First-principles data

trigonal NaKNbSe<sub>2</sub> (space group P3m1, No. 156)
functional: PET-OMat-S (machine-learned potential)
shear modulus (Hill average): 7.93 GPa
Young's modulus (Hill average): 21.41 GPa
elastic constant C11: 47.15 GPa
elastic constant C12: 18.04 GPa
elastic constant C13: 11.55 GPa
elastic constant C33: 39.55 GPa

monoclinic PtPdCd<sub>2</sub> (space group C2/m, No. 12)
functional: PET-OMAD-S (machine-learned potential)
shear modulus (Hill average): 45.64 GPa
Young's modulus (Hill average): 123.3 GPa
Poisson's ratio (Hill average): 0.351
longitudinal speed of sound in a polycrystal: 3.914 km/s
transverse speed of sound in a polycrystal: 1.874 km/s
elastic Debye temperature: 244.9 K

ZrVSi2 (space group Pmc21)
functional: PET-MAD-S 1.6 (machine-learned potential)
shear modulus (Hill average): 93.53 GPa
Young's modulus (Hill average): 232.6 GPa

cubic K<sub>2</sub>PbCuBr<sub>6</sub> (space group Fm-3m, No. 225)
functional: PET-OMat-S (machine-learned potential)
shear modulus (Hill average): 5.65 GPa
Young's modulus (Hill average): 15.76 GPa
elastic constant C11: 34.54 GPa
elastic constant C12: 20.37 GPa
elastic constant C44: 4.85 GPa
Poisson's ratio (Hill average): 0.395

cubic barium boride (BaB<sub>6</sub>) (space group Pm-3m, No. 221)
functional: AM05
shear modulus (Hill average): 133.4 GPa
Young's modulus (Hill average): 308.4 GPa
elastic constant C11: 396.4 GPa
elastic constant C12: 25.83 GPa
elastic constant C44: 106.9 GPa
Poisson's ratio (Hill average): 0.156
experiment: Young's modulus 385 GPa (298 K)

hexagonal Ca<sub>3</sub>Ag<sub>3</sub>PBi<sub>2</sub> (space group P-6, No. 174)
functional: PET-OMat-S (machine-learned potential)
shear modulus (Hill average): 24.92 GPa
Young's modulus (Hill average): 64.00 GPa
elastic constant C11: 78.14 GPa
elastic constant C12: 31.25 GPa
elastic constant C13: 36.19 GPa
elastic constant C33: 82.10 GPa

Al6Se7 (space group P21/m)
functional: PET-OMAD-S (machine-learned potential)
shear modulus (Hill average): 29.93 GPa
Young's modulus (Hill average): 74.30 GPa
Poisson's ratio (Hill average): 0.241
longitudinal speed of sound in a polycrystal: 4.442 km/s
transverse speed of sound in a polycrystal: 2.594 km/s
elastic Debye temperature: 312.8 K

trigonal Ga<sub>5</sub>AlAs<sub>6</sub> (space group P3m1, No. 156)
functional: DFT-PBEsol
shear modulus (Hill average): 41.51 GPa
Young's modulus (Hill average): 104.3 GPa
elastic constant C11: 134.3 GPa
elastic constant C12: 44.42 GPa
elastic constant C13: 35.71 GPa